Simulation summary

Within rev-vdW-DF2, Ga(CH<sub>5</sub>N)H<sub>3</sub>(s) (CH<sub>5</sub>N = CN in SMILES notation) (crystalline molecular solid, C2/c symmetry, primitive-cell Z = 4) (remark: this method missed its lab check on differences between like compounds; probably too high, as the crystal has no thermal expansion or disorder) is found to have an entropy change from crystal to vapour at 298 K and a pressure of 1 bar of 183 J/(mol K).

the sublimation 1/2 Ga2(mmp)2Cl4(s) → GaC5Cl2H11O2(g) (crystalline molecular solid, P21/c symmetry, primitive-cell Z = 2) was studied in rev-vdW-DF2 (remark: this method missed its lab check on differences between like compounds; probably too high, as the crystal has no thermal expansion or disorder), where its entropy change from crystal to vapour at 298 K and a pressure of 1 bar equals 226 J/(mol K).

solid Co(C6H10)(C5H5) (C6H10 has SMILES C=C(C)C(=C)C) (crystalline molecular solid, P21/c symmetry, primitive-cell Z = 4) was studied in rev-vdW-DF2 (remark: this method missed its lab check on differences between like compounds; probably too high, as the crystal has no thermal expansion or disorder; a very soft mode may overstate the entropy and pressure), where its entropy change from crystal to vapour at 298 K and a pressure of 1 bar equals 203 J/(mol K).

Within rev-vdW-DF2, the sublimation 1/3 In3(C2H6Sb)3(Me)6(s) → InC4H12Sb(g) (C2H6Sb has SMILES [CH3][Sb-][CH3]) (crystalline molecular solid, P21/c symmetry, primitive-cell Z = 4) (remark: this method missed its lab check on differences between like compounds; probably too high, as the crystal has no thermal expansion or disorder; a very soft mode may overstate the entropy and pressure) is found to have an entropy change from crystal to vapour at 298 K and a pressure of 1 bar of 234 J/(mol K).

solid Sn(C10H18P2) (C10H18P2 has SMILES CC(C)(C)C1=PC(C(C)(C)C)=P1) (crystalline molecular solid, C2/c symmetry, primitive-cell Z = 2) was studied in rev-vdW-DF2 (remark: this method missed its lab check on differences between like compounds; probably too high, as the crystal has no thermal expansion or disorder), where its entropy change from crystal to vapour at 298 K and a pressure of 1 bar equals 203 J/(mol K).

Within rev-vdW-DF2, the sublimation of W<sub>2</sub>(O<sub>2</sub>CCF<sub>3</sub>)<sub>4</sub> (molecules joined by long bonds, space group P-1, 1 formula unit per primitive cell, hypothetical packing copied from the Mo analogue) (remark: this method missed its lab check on differences between like compounds; probably too high, as the crystal has no thermal expansion or disorder; a very soft mode may overstate the entropy and pressure) is found to have an entropy change from crystal to vapour at 298 K and a pressure of 1 bar of 271 J/(mol K).

the sublimation Zn4(dmae)4(Me)4(s) → Zn4(dmae)4(Me)4(g) (crystalline molecular solid, P42/n symmetry, primitive-cell Z = 2) was studied in rev-vdW-DF2 (remark: this method missed its lab check on differences between like compounds; probably too high, as the crystal has no thermal expansion or disorder), where its entropy change from crystal to vapour at 298 K and a pressure of 1 bar equals 240 J/(mol K).

solid Hf(C13H14)(OMe)(Me) (C13H14 has SMILES CC(C)(c1ccc[cH-]1)c1ccc[cH-]1) (molecular crystal, SG P21/c, 4 f.u./primitive cell, hypothetical packing modeled on the Zr analog) was studied in rev-vdW-DF2 (remark: this method missed its lab check on differences between like compounds; probably too high, as the crystal has no thermal expansion or disorder), where its entropy change from crystal to vapour at 298 K and a pressure of 1 bar equals 225 J/(mol K).